First-principles data

amorphous gallium-zinc oxide (1:2 Ga:Zn), O atom (neighbours Zn at 1.89 Å (which has 2 O), Zn at 1.92 Å (4 O), Zn at 1.95 Å (4 O); 2.8 Å from the defect) at an O vacancy (charge 0; the missing O was bonded to 4 Zn; nearest metals Zn at 1.4 Å, Zn at 1.4 Å, Zn at 1.7 Å, Zn at 3.1 Å and Zn at 3.4 Å), smeared by 1 eV, energy axis anchored to the peak position measured for ZnO / r²SCAN with a full core hole (remark: such values missed their lab check; a learned potential made the glass) / onset of the O K-edge absorption (where the cross-section reaches 0.25 Mb): 531.29 eV / centroid of the O K-edge absorption (over 528 to 548 eV): 538.50 eV / peak energy of the O K-edge absorption (1st of 3 peaks): 533.8 eV / peak energy of the O K-edge absorption (2nd of 3 peaks): 536.2 eV / peak energy of the O K-edge absorption (3rd of 3 peaks): 540.2 eV
amorphous In2O3, O atom (neighbours In at 2.04 Å (which has 4 O), In at 2.07 Å (5 O), In at 2.13 Å (5 O); 2.83 Å from the defect) at an O vacancy (charge +2; the missing O was bonded to 3 In; nearest metals In at 2.3 Å, In at 2.4 Å, In at 3.3 Å, In at 3.4 Å and In at 4.0 Å), 1 eV broadening, energy scale calibrated to ZnO's measured peak / r²SCAN with a full core hole (remark: such values missed their lab check; a learned potential made the glass; includes a lasting rearrangement of the glass) / onset of the O K-edge absorption (where the cross-section reaches 0.25 Mb): 531.57 eV / centroid of the O K-edge absorption (over 528 to 548 eV): 538.36 eV / peak energy of the O K-edge absorption (1st of 3 peaks): 533.3 eV / peak energy of the O K-edge absorption (2nd of 3 peaks): 537.5 eV / peak energy of the O K-edge absorption (3rd of 3 peaks): 542.4 eV
amorphous indium-zinc oxide (5:1 In:Zn), O atom (of a hydroxyl; neighbours Zn at 2.04 Å (which has 5 O), In at 2.23 Å (5 O), In at 2.36 Å (6 O); H at 0.992 Å; 0.99 Å from the defect) at interstitial H (charge +1; as a hydroxyl; nearest metals Zn at 2.4 Å, In at 2.6 Å, Zn at 2.7 Å, In at 2.7 Å and In at 2.8 Å), smeared by 1 eV, energy axis anchored to the peak position measured for ZnO / r²SCAN with half a core hole (remark: such values missed their lab check; a learned potential made the glass) / onset of the O K-edge absorption (where the cross-section reaches 0.25 Mb): 533.22 eV / centroid of the O K-edge absorption (over 528 to 548 eV): 540.01 eV / peak energy of the O K-edge absorption (1st of 2 peaks): 539.4 eV / peak energy of the O K-edge absorption (2nd of 2 peaks): 545.1 eV
amorphous InGaZnO4 of low density (5.24 g/cm³), O atom (neighbours Ga at 1.81 Å (which has 4 O), Zn at 2.01 Å (4 O), In at 2.08 Å (5 O)), defect-free, quenched sample 8, 1 eV broadening, energy scale calibrated to ZnO's measured peak / r²SCAN with a full core hole (remark: such values missed their lab check; a learned potential made the glass) / onset of the O K-edge absorption (where the cross-section reaches 0.25 Mb): 531.71 eV / centroid of the O K-edge absorption (over 528 to 548 eV): 538.60 eV / peak energy of the O K-edge absorption (1st of 5 peaks): 534.4 eV / peak energy of the O K-edge absorption (2nd of 5 peaks): 536.7 eV / peak energy of the O K-edge absorption (3rd of 5 peaks): 538.4 eV / peak energy of the O K-edge absorption (4th of 5 peaks): 542.5 eV
amorphous indium-gallium oxide (1:5 In:Ga), O atom (neighbours Ga at 1.85 Å (which has 5 O), Ga at 1.88 Å (4 O), Ga at 2.10 Å (5 O)), sample 6, generated by quenching, no defect introduced, smeared by 1 eV, energy axis anchored to the peak position measured for ZnO / LAK with a full core hole on r²SCAN geometries (remark: such values missed their lab check; a learned potential made the glass) / onset of the O K-edge absorption (where the cross-section reaches 0.25 Mb): 532.27 eV / centroid of the O K-edge absorption (over 528 to 548 eV): 538.88 eV / peak energy of the O K-edge absorption (1st of 3 peaks): 534.0 eV / peak energy of the O K-edge absorption (2nd of 3 peaks): 538.6 eV / peak energy of the O K-edge absorption (3rd of 3 peaks): 547.3 eV
amorphous gallium-zinc oxide (1:5 Ga:Zn), O atom (neighbours Zn at 1.88 Å (which has 4 O), Zn at 1.97 Å (4 O), Zn at 2.01 Å (4 O), Zn at 2.06 Å (4 O)), sample 1, generated by quenching, no defect introduced, smeared by 1 eV, energy axis anchored to the peak position measured for ZnO / r²SCAN with a full core hole (remark: such values missed their lab check; a learned potential made the glass) / onset of the O K-edge absorption (where the cross-section reaches 0.25 Mb): 531.88 eV / centroid of the O K-edge absorption (over 528 to 548 eV): 538.62 eV / peak energy of the O K-edge absorption (1st of 3 peaks): 537.0 eV / peak energy of the O K-edge absorption (2nd of 3 peaks): 542.8 eV / peak energy of the O K-edge absorption (3rd of 3 peaks): 545.4 eV
amorphous gallium-zinc oxide (5:1 Ga:Zn), O atom (of a hydroxyl; neighbours Ga at 2.08 Å (which has 5 O), Ga at 2.10 Å (5 O), Ga at 2.14 Å (5 O); H at 0.970 Å; 0.97 Å from the defect) at interstitial H (charge +1; as a hydroxyl; nearest metals Ga at 2.5 Å, Ga at 2.5 Å, Zn at 2.5 Å, Zn at 2.5 Å and Ga at 2.6 Å), smeared by 1 eV, energy axis anchored to the peak position measured for ZnO / r²SCAN with half a core hole (remark: such values missed their lab check; a learned potential made the glass; includes a lasting rearrangement of the glass) / onset of the O K-edge absorption (where the cross-section reaches 0.25 Mb): 534.46 eV / centroid of the O K-edge absorption (over 528 to 548 eV): 540.41 eV / peak energy of the O K-edge absorption (1st of 3 peaks): 536.9 eV / peak energy of the O K-edge absorption (2nd of 3 peaks): 540.9 eV / peak energy of the O K-edge absorption (3rd of 3 peaks): 546.1 eV
amorphous indium-gallium oxide (2:1 In:Ga), O atom (neighbours Ga at 1.85 Å (which has 4 O), In at 2.22 Å (6 O), In at 2.33 Å (6 O), In at 2.38 Å (6 O)), sample 7, generated by quenching, no defect introduced, smeared by 1 eV, energy axis anchored to the peak position measured for ZnO / LAK with a full core hole on r²SCAN geometries (remark: such values missed their lab check; a learned potential made the glass) / onset of the O K-edge absorption (where the cross-section reaches 0.25 Mb): 531.95 eV / centroid of the O K-edge absorption (over 528 to 548 eV): 538.07 eV / peak energy of the O K-edge absorption (1st of 2 peaks): 534.1 eV / peak energy of the O K-edge absorption (2nd of 2 peaks): 537.1 eV
amorphous InGaZnO_x (In/Ga/Zn molar ratio 4/2/3), O atom (neighbours Zn at 1.87 Å (which has 4 O), In at 2.04 Å (5 O), In at 2.12 Å (5 O)), sample 6, generated by quenching, no defect introduced, smeared by 1 eV, energy axis anchored to the peak position measured for ZnO / r²SCAN with a full core hole (remark: such values missed their lab check; a learned potential made the glass) / onset of the O K-edge absorption (where the cross-section reaches 0.25 Mb): 531.35 eV / centroid of the O K-edge absorption (over 528 to 548 eV): 538.73 eV / peak energy of the O K-edge absorption (1st of 4 peaks): 533.0 eV / peak energy of the O K-edge absorption (2nd of 4 peaks): 535.1 eV / peak energy of the O K-edge absorption (3rd of 4 peaks): 537.4 eV / peak energy of the O K-edge absorption (4th of 4 peaks): 545.2 eV
amorphous gallium-zinc oxide (1:1 Ga:Zn), O atom (neighbours Ga at 1.87 Å (which has 4 O), Ga at 1.90 Å (5 O), Zn at 1.96 Å (4 O)), sample 2, generated by quenching, no defect introduced, smeared by 1 eV, energy axis anchored to the peak position measured for ZnO / r²SCAN with half a core hole (remark: such values missed their lab check; a learned potential made the glass) / onset of the O K-edge absorption (where the cross-section reaches 0.25 Mb): 532.22 eV / centroid of the O K-edge absorption (over 528 to 548 eV): 539.60 eV / peak energy of the O K-edge absorption (1st of 3 peaks): 534.7 eV / peak energy of the O K-edge absorption (2nd of 3 peaks): 541.9 eV / peak energy of the O K-edge absorption (3rd of 3 peaks): 543.9 eV
amorphous In-Ga-Zn oxide (In:Ga:Zn = 2:3:1), O atom (neighbours Ga at 1.83 Å (which has 4 O), Ga at 1.88 Å (4 O), In at 2.12 Å (5 O)), defect-free, quenched sample 7, 1 eV broadening, energy scale calibrated to ZnO's measured peak / r²SCAN with half a core hole (remark: such values missed their lab check; a learned potential made the glass) / onset of the O K-edge absorption (where the cross-section reaches 0.25 Mb): 532.81 eV / centroid of the O K-edge absorption (over 528 to 548 eV): 539.06 eV / peak energy of the O K-edge absorption (1st of 2 peaks): 534.3 eV / peak energy of the O K-edge absorption (2nd of 2 peaks): 537.4 eV
amorphous InGaZnO_x (In/Ga/Zn molar ratio 1/4/1), mean spectrum of 8 random O atoms, sample 1, generated by quenching, no defect introduced, smeared by 1 eV, energy axis anchored to the peak position measured for ZnO / r²SCAN with a full core hole (remark: such values missed their lab check; a learned potential made the glass) / onset of the O K-edge absorption (where the cross-section reaches 0.25 Mb): 532.66 eV / centroid of the O K-edge absorption (over 528 to 548 eV): 538.62 eV / peak energy of the O K-edge absorption (the only peak): 534.9 eV
amorphous In-Ga-Zn oxide (In:Ga:Zn = 2:1:1), O atom (neighbours Zn at 1.89 Å (which has 3 O), Zn at 1.99 Å (4 O), In at 2.16 Å (4 O), In at 2.28 Å (6 O); 2.69 Å from the defect) at an O vacancy (charge 0; the missing O was bonded to 2 In and 2 Zn; nearest metals Zn at 1.6 Å, In at 1.9 Å, In at 2.2 Å, Zn at 2.4 Å and In at 3.5 Å), 1 eV broadening, energy scale calibrated to ZnO's measured peak / r²SCAN with a full core hole (remark: such values missed their lab check; a learned potential made the glass) / onset of the O K-edge absorption (where the cross-section reaches 0.25 Mb): 531.53 eV / centroid of the O K-edge absorption (over 528 to 548 eV): 538.22 eV / peak energy of the O K-edge absorption (1st of 2 peaks): 534.7 eV / peak energy of the O K-edge absorption (2nd of 2 peaks): 538.8 eV
amorphous InGaZnO_x (In/Ga/Zn molar ratio 5/1/3), O atom (neighbours Zn at 1.89 Å (which has 4 O), Zn at 2.01 Å (4 O), Zn at 2.02 Å (4 O), In at 2.31 Å (5 O); 3.3 Å from the defect) at an O vacancy (charge +2; the missing O was bonded to 2 In and 2 Zn; nearest metals In at 2.1 Å, Zn at 2.4 Å, In at 2.5 Å, Zn at 2.7 Å and Zn at 2.9 Å), smeared by 1 eV, energy axis anchored to the peak position measured for ZnO / r²SCAN with half a core hole (remark: such values missed their lab check; a learned potential made the glass; includes a lasting rearrangement of the glass) / onset of the O K-edge absorption (where the cross-section reaches 0.25 Mb): 531.60 eV / centroid of the O K-edge absorption (over 528 to 548 eV): 538.77 eV / peak energy of the O K-edge absorption (1st of 4 peaks): 533.7 eV / peak energy of the O K-edge absorption (2nd of 4 peaks): 536.8 eV / peak energy of the O K-edge absorption (3rd of 4 peaks): 541.2 eV / peak energy of the O K-edge absorption (4th of 4 peaks): 546.4 eV
amorphous InGaZnO_x (In/Ga/Zn molar ratio 3/2/1), O atom (neighbours Ga at 1.83 Å (which has 3 O), Ga at 1.88 Å (4 O), Zn at 2.01 Å (4 O); 1.74 Å from the defect) at an O vacancy (charge 0; the missing O was bonded to 1 In, 1 Ga and 1 Zn; nearest metals Zn at 2.1 Å, In at 2.3 Å, Ga at 2.5 Å, Ga at 2.6 Å and Zn at 3.2 Å), smeared by 1 eV, energy axis anchored to the peak position measured for ZnO / r²SCAN with a full core hole (remark: such values missed their lab check; a learned potential made the glass) / onset of the O K-edge absorption (where the cross-section reaches 0.25 Mb): 532.00 eV / centroid of the O K-edge absorption (over 528 to 548 eV): 539.23 eV / peak energy of the O K-edge absorption (1st of 4 peaks): 534.8 eV / peak energy of the O K-edge absorption (2nd of 4 peaks): 536.9 eV / peak energy of the O K-edge absorption (3rd of 4 peaks): 540.7 eV / peak energy of the O K-edge absorption (4th of 4 peaks): 544.1 eV
amorphous gallium-zinc oxide (2:1 Ga:Zn), O atom (neighbours Ga at 1.88 Å (which has 4 O), Ga at 1.92 Å (4 O), Zn at 2.05 Å (4 O), Zn at 2.11 Å (4 O)), sample 6, generated by quenching, no defect introduced, smeared by 1 eV, energy axis anchored to the peak position measured for ZnO / r²SCAN with a full core hole (remark: such values missed their lab check; a learned potential made the glass) / onset of the O K-edge absorption (where the cross-section reaches 0.25 Mb): 533.03 eV / centroid of the O K-edge absorption (over 528 to 548 eV): 538.75 eV / peak energy of the O K-edge absorption (1st of 2 peaks): 534.7 eV / peak energy of the O K-edge absorption (2nd of 2 peaks): 538.8 eV
amorphous InGaZnO_x (In/Ga/Zn molar ratio 2/1/3), O atom (of a hydroxyl; neighbours Zn at 2.05 Å (which has 4 O), In at 2.20 Å (6 O), In at 2.50 Å (6 O); H at 0.970 Å; 0.97 Å from the defect) at interstitial H (charge +1; as a hydroxyl; nearest metals Zn at 2.4 Å, In at 2.5 Å, Zn at 2.7 Å, In at 2.7 Å and Ga at 3.0 Å), smeared by 1 eV, energy axis anchored to the peak position measured for ZnO / r²SCAN with a full core hole (remark: such values missed their lab check; a learned potential made the glass; includes a lasting rearrangement of the glass) / onset of the O K-edge absorption (where the cross-section reaches 0.25 Mb): 533.26 eV / centroid of the O K-edge absorption (over 528 to 548 eV): 539.05 eV / peak energy of the O K-edge absorption (1st of 2 peaks): 535.4 eV / peak energy of the O K-edge absorption (2nd of 2 peaks): 539.5 eV
amorphous indium-zinc oxide (1:2 In:Zn), O atom (of a hydroxyl; neighbours Zn at 2.03 Å (which has 5 O), Zn at 2.05 Å (4 O), In at 2.26 Å (6 O); H at 0.969 Å; 0.97 Å from the defect) at interstitial H (charge +1; as a hydroxyl; nearest metals Zn at 2.4 Å, Zn at 2.4 Å, Zn at 2.5 Å, Zn at 2.6 Å and In at 2.8 Å), smeared by 1 eV, energy axis anchored to the peak position measured for ZnO / r²SCAN with a full core hole (remark: such values missed their lab check; a learned potential made the glass) / onset of the O K-edge absorption (where the cross-section reaches 0.25 Mb): 533.22 eV / centroid of the O K-edge absorption (over 528 to 548 eV): 539.26 eV / peak energy of the O K-edge absorption (1st of 3 peaks): 535.3 eV / peak energy of the O K-edge absorption (2nd of 3 peaks): 537.0 eV / peak energy of the O K-edge absorption (3rd of 3 peaks): 538.9 eV
amorphous indium-zinc oxide (2:1 In:Zn), O atom (neighbours In at 2.08 Å (which has 5 O), In at 2.12 Å (6 O), In at 2.18 Å (6 O)), sample 8, generated by quenching, no defect introduced, smeared by 1 eV, energy axis anchored to the peak position measured for ZnO / r²SCAN with a full core hole (remark: such values missed their lab check; a learned potential made the glass) / onset of the O K-edge absorption (where the cross-section reaches 0.25 Mb): 531.27 eV / centroid of the O K-edge absorption (over 528 to 548 eV): 538.15 eV / peak energy of the O K-edge absorption (1st of 2 peaks): 533.3 eV / peak energy of the O K-edge absorption (2nd of 2 peaks): 538.1 eV
amorphous indium-gallium oxide (1:2 In:Ga), O atom (neighbours Ga at 1.83 Å (which has 4 O), Ga at 2.04 Å (5 O), Ga at 2.06 Å (5 O), Ga at 2.10 Å (5 O)), sample 8, generated by quenching, no defect introduced, smeared by 1 eV, energy axis anchored to the peak position measured for ZnO / r²SCAN with half a core hole (remark: such values missed their lab check; a learned potential made the glass) / onset of the O K-edge absorption (where the cross-section reaches 0.25 Mb): 533.04 eV / centroid of the O K-edge absorption (over 528 to 548 eV): 539.48 eV / peak energy of the O K-edge absorption (1st of 2 peaks): 535.9 eV / peak energy of the O K-edge absorption (2nd of 2 peaks): 539.2 eV
amorphous InGaZnO_x (In/Ga/Zn molar ratio 4/1/1), O atom (of a hydroxyl; neighbours Ga at 1.98 Å (which has 4 O), Zn at 2.05 Å (4 O), In at 2.23 Å (6 O); H at 1.023 Å; 1.02 Å from the defect) at interstitial H (charge +1; as a hydroxyl; nearest metals Zn at 2.4 Å, Ga at 2.5 Å, In at 2.6 Å, In at 2.8 Å and In at 2.9 Å), smeared by 1 eV, energy axis anchored to the peak position measured for ZnO / r²SCAN with half a core hole (remark: such values missed their lab check; a learned potential made the glass) / onset of the O K-edge absorption (where the cross-section reaches 0.25 Mb): 533.88 eV / centroid of the O K-edge absorption (over 528 to 548 eV): 540.28 eV / peak energy of the O K-edge absorption (1st of 3 peaks): 536.2 eV / peak energy of the O K-edge absorption (2nd of 3 peaks): 537.9 eV / peak energy of the O K-edge absorption (3rd of 3 peaks): 540.9 eV
amorphous indium-zinc oxide (1:5 In:Zn), O atom (neighbours Zn at 1.95 Å (which has 4 O), Zn at 1.96 Å (4 O), Zn at 1.96 Å (4 O), Zn at 2.01 Å (4 O)), sample 4, generated by quenching, no defect introduced, smeared by 1 eV, energy axis anchored to the peak position measured for ZnO / r²SCAN with a full core hole (remark: such values missed their lab check; a learned potential made the glass) / onset of the O K-edge absorption (where the cross-section reaches 0.25 Mb): 532.21 eV / centroid of the O K-edge absorption (over 528 to 548 eV): 538.62 eV / peak energy of the O K-edge absorption (1st of 3 peaks): 535.3 eV / peak energy of the O K-edge absorption (2nd of 3 peaks): 543.0 eV / peak energy of the O K-edge absorption (3rd of 3 peaks): 546.5 eV
amorphous indium-gallium oxide (1:1 In:Ga), O atom (neighbours In at 2.09 Å (which has 5 O), In at 2.10 Å (6 O), In at 2.16 Å (5 O)), sample 5, generated by quenching, no defect introduced, smeared by 1 eV, energy axis anchored to the peak position measured for ZnO / LAK with a full core hole on r²SCAN geometries (remark: such values missed their lab check; a learned potential made the glass) / onset of the O K-edge absorption (where the cross-section reaches 0.25 Mb): 531.03 eV / centroid of the O K-edge absorption (over 528 to 548 eV): 538.37 eV / peak energy of the O K-edge absorption (1st of 4 peaks): 532.2 eV / peak energy of the O K-edge absorption (2nd of 4 peaks): 536.3 eV / peak energy of the O K-edge absorption (3rd of 4 peaks): 538.6 eV / peak energy of the O K-edge absorption (4th of 4 peaks): 545.8 eV
amorphous In-Ga-Zn oxide (In:Ga:Zn = 1:2:1), O atom (neighbours Ga at 1.81 Å (which has 4 O), Zn at 2.01 Å (4 O), Zn at 2.06 Å (5 O), In at 2.24 Å (7 O)), defect-free, quenched sample 5, 1 eV broadening, energy scale calibrated to ZnO's measured peak / r²SCAN with a full core hole (remark: such values missed their lab check; a learned potential made the glass) / onset of the O K-edge absorption (where the cross-section reaches 0.25 Mb): 532.26 eV / centroid of the O K-edge absorption (over 528 to 548 eV): 538.82 eV / peak energy of the O K-edge absorption (1st of 3 peaks): 533.4 eV / peak energy of the O K-edge absorption (2nd of 3 peaks): 536.1 eV / peak energy of the O K-edge absorption (3rd of 3 peaks): 539.6 eV